First-principles data

a mean-field microkinetic model on optB88-vdW//rev-vdW-DF2 (worse than guessing on published processes) gives thermal ALD of molybdenum films on Mo(110) from MoCl4, with SiH(CH3)3 as the second reactant (doses: 10 Pa for 2 s then 100 Pa for 10 s, with 5 s purges) (remark: this model missed its lab check; saturation is unsure, as dense layers rebuild the surface; no growth of Mo, with solid C favoured; that may be false, as this functional puts deposition too far uphill) a net Mo growth per cycle (200 °C) of 0.00 atoms/nm², a net Mo growth per cycle (300 °C) of 0.00 atoms/nm² and a net Mo growth per cycle (400 °C) of 0.00 atoms/nm².